Simulation summary

Within r2SCAN+rVV10, Ba<sub>4</sub>Sb<sub>2</sub>O(001) [I4/mmm] deposited on GaF<sub>3</sub>(10-14) [R-3c] is found to have an interfacial work of separation of 0.60 J/m2, a shortest interatomic distance across the interface of 2.58 Å and an interfacial dipole energy of -2.14 eV.

Within a dielectric-dependent hybrid+SOC, the SrHfO<sub>3</sub>/SrSnO<sub>3</sub> heterojunction (substrate: SrSnO<sub>3</sub>(001)) (remark: this method failed a lab check: barrier for electrons) is found to have a band offset CBM(second layer) − CBM(first layer) of -2.258 eV.

BiVO<sub>4</sub>(010) [C2/c] deposited on SiO<sub>2</sub>(001) [P4<sub>1</sub>2<sub>1</sub>2] was studied in r2SCAN+rVV10, where its shortest interatomic distance across the interface equals 1.65 Å and its interfacial dipole energy equals -1.57 eV.

Within r2SCAN+rVV10, AlAs(110) [F-43m] deposited on CdSnP<sub>2</sub>(110) [I-42d] is found to have an interfacial work of separation of 1.81 J/m2, a shortest interatomic distance across the interface of 2.34 Å and a dipole at the interface of 0.01 eV.

Within r2SCAN+rVV10, a Sb(01-12) contact to single-layer BiOBr is found to have a rigid work of separation of 0.268 J/m2, a work function Φ of the contact of 4.302 eV and a sheet-induced vacuum level shift of 0.221 eV.

Within r2SCAN, amorphous Si<sub>0.6</sub>Ho<sub>0.4</sub>O<sub>1.8</sub>/single-layer MoTe<sub>2</sub> (remark: a learned potential made the glass; this method failed its lab check) is found to have a density of the dielectric of 4.749 g/cc and an electronic contribution to the insulator's dielectric constant of 2.756.

Within r2SCAN+rVV10, LaSn<sub>3</sub>(111) [Pm-3m] deposited on Bi<sub>2</sub>GeTe<sub>4</sub>(0001) [R-3m] (remark: this method failed a lab check: work of separation) is found to have an interfacial work of separation of 0.50 J/m2.

I4/mcm BaTe2(112) on Pm-3m KMgH3(110) was studied in r2SCAN+rVV10, where its interfacial work of separation equals 0.74 J/m2, its shortest interatomic distance across the interface equals 2.19 Å and its interfacial dipole energy equals 0.05 eV.

Within r2SCAN+rVV10, Y<sub>3</sub>GaO<sub>6</sub>(110) [Cmc2<sub>1</sub>] deposited on BaO<sub>2</sub>(110) [I4/mmm] is found to have an interfacial work of separation of 0.92 J/m2, a shortest interatomic distance across the interface of 2.32 Å and an interfacial dipole energy of 0.91 eV.

a film of V<sub>2</sub>H on InP(100) was studied in r2SCAN, where its interfacial energy γ equals 0.47 J/m2.

Tl<sub>3</sub>Ag on amorphous Al<sub>2</sub>O<sub>3</sub> was studied in r2SCAN (remark: a learned potential made the glass; this method failed a lab check: effective work function on HfO₂), where its effective gate work function φ<sub>m</sub>,eff equals 3.910 eV.

P6/mmm AlB2(0001) on Fm-3m Mg2Sn(111) was studied in r2SCAN+rVV10 with HSE06 band edges (remark: this method failed a lab check: a barrier's change between two metals on one substrate), where its E<sub>c</sub> − E<sub>F</sub> at the interface equals 0.17 eV and its E<sub>F</sub> − E<sub>v</sub> at the interface equals -0.13 eV.

Within r2SCAN+rVV10, Fd-3m La2Zr2O7(110) on F-43m GaAs(110) is found to have an interfacial work of separation of 0.82 J/m2, a shortest interatomic distance across the interface of 1.90 Å and an interfacial dipole energy of -1.84 eV.

Within r2SCAN+rVV10 with HSE06 band edges, La<sub>2</sub>O<sub>2</sub>Te(101) [I4/mmm] on top of SrH<sub>2</sub>(100) [Pnma] is found to have a band offset VBM(film) − VBM(substrate) of 1.02 eV and a band offset CBM(film) − CBM(substrate) of -0.58 eV.

YSi<sub>2</sub>(10-11) [P6/mmm] deposited on Si<sub>2</sub>N<sub>2</sub>O(110) [Cmc2<sub>1</sub>] was studied in r2SCAN+rVV10 (remark: this method failed a lab check: work of separation), where its interfacial work of separation equals 1.51 J/m2.

Within r2SCAN+rVV10 with HSE06 band edges, Fd-3m YRh2(110) on Cmc21 Si2N2O(110) (remark: this method failed a lab check: a barrier's change between two metals on one substrate) is found to have an E<sub>c</sub> − E<sub>F</sub> at the interface of 3.09 eV and an E<sub>F</sub> − E<sub>v</sub> at the interface of 3.56 eV.